{"compound": "SiBrCl2* on Si-terminated Mo3Si(110)", "method": "rev-vdW-DF2", "remark": "this method missed its lab check", "formation energy referenced to gas-phase HCl, SiH4, HBr and H2 [eV]": -3.86}
{"compound": "amorphous mixed oxide of indium, gallium and zinc in the atomic proportions 3:1:2", "system": "O atom (bonded to 2 Ga and 2 Zn; 3.07 Å from the defect) at interstitial H (charge -1; as H on metal; nearest metals Zn at 1.7 Å, Zn at 1.7 Å, In at 3.0 Å, In at 3.2 Å and Ga at 3.3 Å)", "method": "r²SCAN", "remark": "not checked against measurements; a learned potential made the glass; the structure isn't a minimum in HSE06; usually not the lowest form at this charge; includes a lasting rearrangement of the glass; without the cell's charged background, about 0.2 eV higher per unit of positive charge; with the core hole its sign may differ", "initial-state chemical shift of the O 1s binding energy from its mean in the defect-free film [eV]": 0.28, "initial-state chemical shift of the O 1s XPS binding energy from the same atom's defect-free value [eV]": -0.14}
{"compound": "BaSnO3 perovskite", "system": "(110) film at 0% biaxial strain, space group Pm-3m", "method": "r2SCAN+rVV10", "remark": "not checked against measurements", "avg. bond distance for Ba [Å]": 2.914, "minimum first-shell bond length R_min of Ba [Å]": 2.914, "Ba effective coordination number": 12.0, "maximum displacement of barium atoms from their ideal sites [Å]": 0.00, "avg. bond distance for Sn [Å]": 2.060, "minimum first-shell bond length R_min of Sn [Å]": 2.060}
{"compound": "Mo", "space_group": "Im-3m", "system": "Cr on Mo's site next to a vacancy of Mo, in the lowest form on its migration path", "method": "r²SCAN", "remark": "a rival form or path lies close; the same calculation in PBEsol missed its lab check", "lowest principal elastic dipole moment (positive sign: defect expands the lattice) [eV]": -16.7, "middle principal value of the elastic dipole tensor P_ij (positive = expands the crystal) [eV]": -16.7, "largest eigenvalue of the defect force-dipole tensor (positive when the defect expands the lattice) [eV]": -15.2}
{"compound": "amorphous mixed oxide of indium, gallium and zinc in the atomic proportions 1:2:1", "system": "In atom (neighbours O at 2.05, 2.14, 2.15, 2.18 and 2.35 Å; nearest metal Zn at 2.98 Å; 7.22 Å from the defect) at an O vacancy holding one H (charge 0; as H on metal; the missing O was bonded to 1 In, 1 Ga and 1 Zn; nearest metals In at 2.0 Å, Zn at 2.1 Å, Ga at 2.5 Å, Ga at 3.2 Å and Zn at 3.5 Å)", "method": "r²SCAN", "remark": "a learned potential made the glass; this form is never the stable one in HSE06", "s-channel spin population in the atom's projector augmented-wave sphere [electrons]": 0.001, "p spin population ρ_p inside the atom's PAW sphere [electrons]": 0.001, "d spin density integrated over the atom's PAW sphere [electrons]": 0.000}
{"compound": "ZnInGaO4", "space_group": "R3m", "system": "P on Ga's site, ordered model, charge +2, no free-carrier scattering, 1e20 defects/cm³, averaged over directions", "method": "r2SCAN + T-matrix and Boltzmann transport", "remark": "this method missed its lab check on dopants that give free carriers; the defect's scattering is probably a little low; the real, disordered material conducts heat much less well", "LTC at 300 K with a 20 nm boundary MFP [W m-1 K-1]": 4.98, "LTC at 300 K with a 100 nm boundary MFP [W m-1 K-1]": 8.69, "LTC at 300 K with a 1000 nm boundary MFP [W m-1 K-1]": 14.7}
{"compound": "amorphous mixed oxide of indium, gallium and zinc in the atomic proportions 4:2:3", "system": "Zn atom (neighbours O at 1.91, 1.96, 1.99 and 2.02 Å; nearest metal Zn at 3.07 Å; 2.67 Å from the defect) at interstitial H (charge +1; as a hydroxyl; nearest metals Zn at 2.5 Å, Zn at 2.7 Å, Zn at 2.8 Å, In at 2.9 Å and Ga at 3.6 Å)", "method": "LAK ΔSCF on r2SCAN geometries", "remark": "not checked against measurements; a learned potential made the glass; without the cell's charged background, about 0.2 eV higher per unit of positive charge", "Zn 2p core-level shift (CLS) from the mean Zn binding energy in the pristine film [eV]": 0.41}
{"compound": "Ge-alloyed polar Pca2₁ ZrO2 with Ge on 6.25% of cation sites", "system": "(111) film at 0% biaxial strain, one quasi-random Zr30Ge2O64 cell, lowest unconstrained path found for polarization reversal in 32 formula units", "method": "HSE06 on r2SCAN+rVV10 geometries", "remark": "not checked against measurements; the path passes a structure below both polar states", "ΔE_sw (switching barrier) [meV per formula unit]": 5.9}
{"compound": "an extra Li atom in amorphous Nb2O5", "system": "charge +1, Fermi level at mid-gap, mean over cells' lowest sites", "method": "r2SCAN+rVV10 on r2SCAN geometries", "remark": "not checked against measurements; a learned potential made the glass", "formation energy with μ_Li = E(bulk Li) [eV]": -3.77, "solution energy referenced to the isolated Li atom [eV]": -5.39}
{"compound": "third intermediate in the aqueous cleavage of the Hf-O bond of Hf(OH)3-OSi(OH)3 (a cluster model of a silicate of Hf) by HF2⁻", "system": "3 further explicit waters, etchant at 1 mol/L, a path on which the metal first binds the new group; at this point: with the bond whole and a new group other than water on the metal", "method": "ωB97M-V/SMD//B3LYP-D4", "Hf–O(leaving group) Wiberg bond index": 0.28, "intrinsic atomic orbital partial charge on the central hafnium atom [e]": 1.78, "IAO atomic charge on the departing O atom [e]": -0.87}
{"compound": "amorphous mixed oxide of indium, gallium and zinc in the atomic proportions 4:1:1", "system": "O atom (bonded to 4 In; 3.34 Å from the defect) at interstitial H (charge -1; as H on metal; nearest metals In at 1.7 Å, In at 2.1 Å, In at 3.1 Å, Ga at 3.2 Å and Ga at 3.4 Å)", "method": "r²SCAN", "remark": "not checked against measurements; a learned potential made the glass; usually not the lowest form at this charge; without the cell's charged background, about 0.2 eV higher per unit of positive charge; with the core hole its sign may differ", "initial-state chemical shift of the O 1s binding energy from its mean in the defect-free film [eV]": 0.25, "initial-state chemical shift of the O 1s XPS binding energy from the same atom's defect-free value [eV]": -0.12}
{"compound": "C2H6 adsorbed on Al-terminated γ-TiAl(110)", "method": "r2SCAN+rVV10//rev-vdW-DF2", "remark": "the same calculation in rev-vdW-DF2 missed its lab check; the slab's lower magnetic state isn't used", "adsorption energy E_ads (negative = bound) [eV]": -0.19, "energy of formation from CH4(g) and H2(g) [eV]": 0.62}
{"compound": "amorphous TiO2 with 4.1×10¹⁴ OH/cm²", "system": "reaction Ru(tmm)(CO)3 → Ru(tmm)(CO)2* + CO (Ru(tmm)(CO)3 = tricarbonyl(trimethylenemethane)ruthenium) at a full inhibitor layer of acetic acid (bound by AcOH + OH* → C2H3O2* + H2O; 4.1 per nm²), 1.46 nm² cell", "method": "r2SCAN+rVV10", "remark": "not checked against measurements; one patch of a glass that a learned potential made", "final-state energy with products adsorbed, relative to reactants at infinite separation [eV]": 0.72, "reaction energy from the separated reactants to the separated products [eV]": 0.87}
{"compound": "hydrolytic Si–N scission mediated by aqueous H3PO4 in a Si(NHSiH3)(OH)2-NHSiH3 cluster representing silicon nitride", "system": "3 further explicit waters, etchant at 1 mol/L, associative path", "method": "PBE0-D3(BJ)/SMD//B3LYP-D4", "remark": "this method missed its lab check; in ωB97M-V/SMD it lies below a neighboring minimum, so is no barrier from that side", "relative free energy of the second transition structure (H transfer) at 25 °C, with the sum of the isolated reactants set to zero [kJ/mol]": 26.2}
{"compound": "monoclinic (P21/c) Hf0.5Zr0.5O2 with La on 3.12% of the cation sites and Ta on 3.12% of the cation sites", "system": "stress-free, one quasi-random Hf15Zr15LaTaO64 cell", "method": "r2SCAN+rVV10", "effective coordination number of lanthanum": 6.7, "mean bond length of lanthanum atoms [Å]": 2.350, "effective coordination number of hafnium": 6.7, "mean bond length of hafnium atoms [Å]": 2.130, "effective coordination number of zirconium": 6.7, "mean bond length of zirconium atoms [Å]": 2.142}
{"compound": "SiBr2Cl2 on a C54 TiSi2(131) surface terminated by both Si and Ti atoms (indexed with a < b < c)", "method": "optB88-vdW//rev-vdW-DF2", "remark": "the same calculation in rev-vdW-DF2 missed its lab check on binding energies; some starts fell apart, so it may be short-lived", "ΔG_ads (harmonic approximation, 200 °C, 10 Pa) [eV]": 0.30, "ΔG_ads (harmonic approximation, 300 °C, 10 Pa) [eV]": 0.56, "ΔG_ads (harmonic approximation, 400 °C, 10 Pa) [eV]": 0.81}